Simulation summary

| Compound | Space group | Case | Theory | Remark | Result |
|---|---|---|---|---|---|
| CH2CH2I(ads) on CH2CHCHCH2-precovered Ru(0001) with a CH2CHCHCH2 areal density of 2.0 × 10^14 cm⁻² | - | 1.02 nm² cell | optB88-vdW//rev-vdW-DF2 | the same calculation in rev-vdW-DF2 missed its lab check on clean surfaces; an adsorbed state may be short-lived | formation energy (against CH4(g), HI(g) and H2(g)) 0.65 eV |
| polar orthorhombic Hf0.5Zr0.5O2 (space group 29) with cation-site Mg at 3.12% and compensating O vacancies on 1.56% of the O sublattice | - | (001) film at +1% biaxial strain, one quasi-random Zr16Hf15MgO63 cell, uniform polarization reversal with oxygen crossing the cation planes, through Pbcm | HSE06 on r²SCAN+rVV10 geometries | - | calculated band gap (at the transition state) 4.94 eV |
| the aqueous equilibrium [La(C2H4NO2)(H2O)8]²⁺ + C2H4NO2⁻ ⇌ [La(C2H4NO2)2(H2O)5]⁺ + 3 H2O | - | ligand, in any protonation state: glycinate | PBE0-D3(BJ)/SMD//B3LYP-D4 with no outer waters | the same calculation in ωB97M-V/SMD missed its lab check; the method's mean absolute error on like measurements is 10.0 log units | log10 of the binding constant at 25 °C 9.2 |
| amorphous In-Zn-O with In:Zn = 1:3 | - | O atom (bonded to 1 In and 3 Zn; 3.09 Å from the defect) at an O vacancy (charge +2; the missing O was bonded to 1 In and 3 Zn; nearest metals Zn at 2.3 Å, In at 2.3 Å, Zn at 2.6 Å, Zn at 2.7 Å and Zn at 2.7 Å) | HSE06 on r²SCAN geometries | such values missed their lab check; a learned potential made the glass | quadrupole coupling C_Q of ¹⁷O 2.08 MHz |
| breaking of the In-O bond in a cluster model of In2O3, InCl2(H2O)-OIn(OH)2(H2O), on reaction with OH⁻ in the aqueous phase | - | 3 further explicit waters, etchant at 1 mol/L, hydrolysis | ωB97M-V/SMD//B3LYP-D4 | this method missed its lab check; the metal has fewer neighbors than in many solids, so may react far more easily than its film; the metal may hold too few waters; ωB97M-V's barriers on metals are below measured ones; forms with a further bridge, which can be much lower, were left out | Gibbs energy barrier at 25 °C (largest rise from the reactants or any minimum reached first) 28.8 kJ/mol; log10 of the Eyring rate per bond in s⁻¹ (25 °C, 1 mol/L of etchant) 7.7 |
| excess Ni atom in non-crystalline ZrSiO4 | - | charge +2, Fermi level at mid-gap, mean over cells' lowest sites | DD-PBE0 on r²SCAN geometries | not checked against measurements; a learned potential made the glass | solution energy (against a free Ni atom) -4.42 eV |
| amorphous In-Ga-Zn oxide (In:Ga:Zn = 1:1:4) | - | In atom (neighbours O at 2.04, 2.06, 2.08 and 2.08 Å; nearest metal Zn at 3.10 Å; 4.53 Å from the defect) at an O vacancy holding one H (charge 0; as H on metal; the missing O was bonded to 1 Ga and 2 Zn; nearest metals Ga at 1.9 Å, Zn at 2.0 Å, Zn at 2.3 Å, In at 2.8 Å and Zn at 3.5 Å) | LAK on r²SCAN geometries | not checked against measurements; a learned potential made the glass; it may ionize in a larger cell; the isotropic part lacks core polarization; this form is never the stable one in HSE06 | isotropic ¹¹⁵In hyperfine coupling 32.1 MHz; principal ¹¹⁵In hyperfine value (smallest in size) 29.8 MHz; principal ¹¹⁵In hyperfine value (middle in size) 33.0 MHz; principal ¹¹⁵In hyperfine value (largest in size) 33.5 MHz |
| monoclinic HfO2 | P2_1/c, #14 | defect pair of an O vacancy and an interstitial H atom, on the O site with 3 Hf neighbours at a mean 2.08 Å, net spin 1 μB at charge 0 and 0 μB at charge -1, in a metastable form at charge -1 | HISS | one charge is never the lowest (negative U); one vibration describes it poorly; the host also self-traps holes; such values missed their lab check | emission width at 0 K (hole capture at charge -1) 0.47 eV |
| bare anatase TiO2(101) | - | surface Ti atom (bonded to 4 O, and to N of the adsorbate; 0.9 Å below the adsorbate-free surface's top heavy atom) beside the adsorbed product of the step Hf(NMe2)3* → Hf(NMe2)2* + NMe2* (earlier: Hf(NMe2)4 dissociates at its bond to NMe2), coverage 0.86 per nm² | PBEsol ΔSCF on r²SCAN+rVV10 geometries | its lab check passed, but had no case like this; the product may have lower forms; less sure, as electrons probably drifted into a level that the hole pulls down; less sure for a transition metal in a compound | core-level Ti 2p3/2 binding-energy shift (relative to the substrate's own line) -0.72 eV |
| amorphous In-Zn-O with In:Zn = 2:1 | - | O atom (bonded to 2 In and 2 Zn; 3.16 Å from the defect) at interstitial H (charge -1; as H on metal; nearest metals Zn at 1.7 Å, In at 1.9 Å, Zn at 2.8 Å, Zn at 3.0 Å and Zn at 3.4 Å) | r²SCAN | such values missed their lab check; a learned potential made the glass; usually not the lowest form at this charge; includes a lasting rearrangement of the glass | quadrupole coupling C_Q of ¹⁷O -1.95 MHz; field-gradient asymmetry η 0.53 |
| gaseous RuFCl | - | name: chlorofluororuthenium | G0W0@ωB97X-D3(BJ)//ωB97X-D3(BJ) | not checked against measurements | binding energy of occupied level 13 (counted from the highest, with levels of like energy grouped) 24.7 eV; binding energy of occupied level 14 (counted from the highest, with levels of like energy grouped) 35.1 eV |
| α-Al2O3 | R-3c, #167 | defect pair of a Ge dopant on an Al site and a Hf dopant on an Al site, charge -1, spin 1/2, about C3 symmetry, nucleus: O with 3 Al at 1.81 to 1.91 Å and 1 Ge at 2.01 Å, 2.01 Å from the atom with the most spin, mean of 3 alike | PBEsol on HSE06 geometries | - | isotropic ¹⁷O hyperfine coupling a -41.9 MHz; axial ¹⁷O hyperfine coupling b (A∥ = a + 2b) -9.06 MHz; quadrupole coupling eQVzz/h of ¹⁷O -1.79 MHz; net spin on the atom (in its Voronoi cell) 0.062 electrons |
| reaction Al(C2H5)* + H* → Al* + C2H6* on Al-terminated D023-ZrAl3(110) | - | - | optB88-vdW//rev-vdW-DF2 | this method puts whole depositions too far uphill | reaction energy (each species adsorbed separately) -0.06 eV |
| amorphous Ga-Zn oxide (Ga:Zn = 5:1) | - | O atom (bonded to 2 Ga and 1 Zn at 1.81 to 1.90 Å), defect-free, quenched sample 6 | HSE06 on r²SCAN geometries | such values missed their lab check; a learned potential made the glass | quadrupole coupling C_Q of ¹⁷O 6.18 MHz |
| bond scission Si3H8* → SiH3SiH2SiH2* + H* on Ru/Si-terminated CsCl-structure RuSi(110) bearing 2.1 coadsorbed trimethylenemethane per nm² | - | 0.97 nm² cell, tmm: trimethylenemethane | r²SCAN+rVV10//rev-vdW-DF2 | the same calculation in rev-vdW-DF2 missed its lab check on clean surfaces' barriers; the surface itself rearranges; an adsorbate has partly split | reverse activation barrier from the separately adsorbed products 1.37 eV |
| vitreous Na2Si2O5 | - | one H2O molecule, at one cell's lowest site, centred 1.88 Å from the nearest atom of the undisturbed glass, closest contact H to O 1.55 Å, at rest | r²SCAN+rVV10 | a learned potential made the glass; bonds of the glass change; for the intact gas, which may also react with the glass | Bader charge of the molecule -0.08 e; longest bond length in the molecule 1.011 Å; largest displacement of an atom of the glass 1.96 Å; strain energy of the glass 0.41 eV; strain energy that stays once the gas is removed 0.11 eV |
| Mg diffusion along the Rh(111)/Si-terminated 3C-SiC(111) coincidence interface | - | matched at 4:3 surface cells, rotated by 30°, SiC strained by 0.7% and 0.7% | GGA-PBEsol | the same calculation in r2SCAN missed its lab check; an idealized interface | activation energy including any defect formation (along [-101]) 3.54 eV; activation energy including any defect formation (along [1-21]) 3.54 eV; activation energy in the easiest direction minus the bulk's -0.38 eV; activation energy in the easiest direction minus the bulk's, plus the segregation energy -0.68 eV |
| silicon nitride wet-etch step in which H2O cleaves the Si-N bond of the model cluster SiF3-N(SiH3)2 in aqueous solution | - | 6 further explicit waters, in pure water, associative path | ωB97M-V/SMD//B3LYP-D4 | this method missed its lab check; the vibrations don't confirm a saddle | Gibbs energy of the first transition state relative to the separated reactants (Si-O forms, 25 °C) 33.4 kJ/mol |
| Si0.5Ge0.5(100) with OH and H coadsorbed at the Si and Ge sites, respectively, of every dimer, on alternate sides of the row | - | surface O atom (bonded to H and Si, and to Hf of the adsorbate; donating an H bond to O; 0.2 Å above the adsorbate-free surface's top heavy atom) beside intact adsorbed Hf(NMe2)4, coverage 0.82 per nm² | HSE06 ΔSCF on r²SCAN+rVV10 geometries | its lab check passed, but had no case like this; one random arrangement of the alloy; at best metastable, as a reacted form is lower | core-level O 1s binding energy (from the vacuum level of the adsorbate-free surface, calibrated to one measured line) 536.33 eV |
| diamond (C) | - | substitutional Pd impurity, charge -2, spin 1, about C3v symmetry, nucleus: C with 3 C at 1.47 to 1.49 Å and 1 Pd at 1.88 Å, 1.88 Å from the atom with the most spin, mean of 3 alike | HSE06 | - | isotropic ¹³C hyperfine coupling a 17.8 MHz; axial ¹³C hyperfine coupling b (A∥ = a + 2b) 15.7 MHz; net spin on the atom (in its Voronoi cell) 0.254 electrons; net s spin on the atom (in its PAW sphere) 0.010 electrons; net p spin on the atom (in its PAW sphere) 0.165 electrons |
| rhombohedral YOF | R-3m | P on Y's site | r²SCAN with HSE06 band edges | the host's gap may be too narrow | transition level above valence band (0/-2) 5.04 eV; transition level below conduction band (0/-2) 1.60 eV |
| OH-terminated α-cristobalite SiO2(101) with 4.9 OH nm⁻² as single silanols | - | reaction Y-O-H* + SiH3(NiPr2) → Y-O-SiH3* + HNiPr2 (next cycle's ligand exchange; following O-H* + YCp3 → O-Y(C5H5)2* + CpH and then O-Y(C5H5)2* + H2O → O-Y(C5H5)(OH)* + CpH and then O-Y(C5H5)(OH)* + H2O → O-Y(OH)2* + CpH; the grafted Y is bonded to three O and one OH of the surface), 1.63 nm² cell | r²SCAN+rVV10 | a surface group had already gained or lost an atom, unlike in the equation; the reference surface relaxed to a lower form; the starting fragment isn't quite the equation's; charges from the smooth valence density | Bader charge of the reacting O atom at the transition state -1.49 e; Bader charge of the reacting H atom at the transition state 0.58 e; Bader charge of the reacting Si atom at the transition state 2.79 e; Bader charge of the reacting N atom at the transition state -1.35 e |
| F-43m ZnTe with [N_Te] = 1.1×10²¹ cm⁻³ (6.25% of Te sites) | - | periodic array of neutral dopants, at the undoped r2SCAN+rVV10 lattice, no spin-orbit coupling | r²SCAN | not checked against measurements | number of free holes per dopant 1 |
| amorphous Ga-Zn-O with Ga:Zn = 1:1 | - | Zn atom (bonded to 3 O; to 4 O without the defect; 1.62 Å from the defect) at an O vacancy (charge 0; the missing O was bonded to 1 Ga and 2 Zn; nearest metals Ga at 1.5 Å, Zn at 1.6 Å, Zn at 1.8 Å, Zn at 2.9 Å and Zn at 3.8 Å) | r²SCAN | not checked against measurements; a learned potential made the glass; with the core hole its sign may differ | initial-state Zn 1s binding-energy shift (relative to its element's mean in the defect-free film) 0.34 eV; initial-state Zn 1s binding-energy shift (relative to the same atom without the defect) 1.14 eV |
| amorphous In-Ga-Zn-O (In:Ga:Zn = 3:1:1) | - | In atom (bonded to 6 O at 2.09 to 2.40 Å), defect-free, quenched sample 6 | r²SCAN | such values missed their lab check, which had only other elements; a learned potential made the glass | quadrupole coupling C_Q of ¹¹⁵In -162 MHz; field-gradient asymmetry η 0.82 |
| tetragonal HfSiO4 | I4_1/amd, #141 | defect pair of a La dopant on a Hf site and a Ti dopant on a Hf site, charge -1 | r²SCAN | such values missed their lab check | initial-state O 1s binding-energy shift from the perfect crystal (one atom 3.4 Å from the defect's centre) -0.91 eV; initial-state O 1s binding-energy shift from the perfect crystal (mean over 2 atoms 3.6 Å from the defect's centre) -0.55 eV; initial-state O 1s binding-energy shift from the perfect crystal (one atom 3.8 Å from the defect's centre) -0.12 eV; initial-state O 1s binding-energy shift from the perfect crystal (one atom 4.1 Å from the defect's centre) -0.75 eV |
| amorphous-phase InGaZnO4 | - | O atom (bonded to 2 In and 2 Zn; to 3 In without the defect; 2.61 Å from the defect) at an O vacancy with one H 2.3 Å away (charge -1; as H on metal; the missing O was bonded to 3 In and 1 Ga; the metals nearest to the vacant site are In at 1.9 Å, In at 1.9 Å, Ga at 2.1 Å, In at 2.6 Å and Ga at 3.6 Å) | LAK on r²SCAN geometries | such values missed their lab check; a learned potential made the glass; it may ionize in a larger cell; metals trap two of the electrons, and in HSE06 such forms are almost never as stable as charge +1 | quadrupole coupling C_Q of ¹⁷O 4.88 MHz |
| hexagonal TaN | P-62m, #189 | diffusion of interstitial Rh | optB86b-vdW on r²SCAN geometries | not checked against measurements | migration barrier (along [001]) 2.52 eV; upper bound on the migration barrier (in all three dimensions) 3.24 eV; energy of the true interstitial above the lowest form, where it takes a host atom's site 0.84 eV; migration barrier as a true interstitial, never resting on a host atom's site 1.67 eV |
| β-ZrF4 (100) surface | - | ligand transfer F* + SOCl2 → Cl* + SOFCl, which hands Cl to a top Zr atom (originally bonded to 6 F), 1.54 nm² cell | ωB97M-V//r²SCAN+rVV10 | r2SCAN+rVV10 missed its lab check on barriers; a higher saddle may lie on the way; a lower path may exist | activation barrier (from the adsorbed state) 1.40 eV; transition-state energy (relative to the separated reactants) 0.20 eV; reverse barrier (from the adsorbed products) 0.48 eV; overall barrier (largest rise from any state to a later one, desorption included) 1.40 eV |
| elementary step CH3CH(CH3)OH* → CH3CH(CH3)O* + H* on Cl-covered Rh(111) with 6.0 preadsorbed Cl atoms per nm² | - | 1.01 nm² cell | rev-vdW-DF2 | this method missed its lab check on clean surfaces' barriers | activation barrier from the adsorbed reactant 1.12 eV; energy of the transition state less that on the clean surface, both relative to the gas 0.30 eV |
| reaction 1/2 [ScI3]2(g) + 6 SiH2I2(g) → ScSi(s) + 5 SiHI3(g) + 7/2 H2(g) | - | - | ωB97M-V with measured sublimation enthalpies and rev-vdW-DF2's formation energy of the solid | this method missed its lab check | reaction enthalpy at 298 K 0.89 eV |
| cubic ZrN | Fm-3m, #225 | K diffusion by exchange with a vacancy, on Zr's site, paired with a vacancy of Zr | RPBE on r²SCAN geometries | not checked against measurements | solute-vacancy binding energy (positive if they attract) 0.04 eV |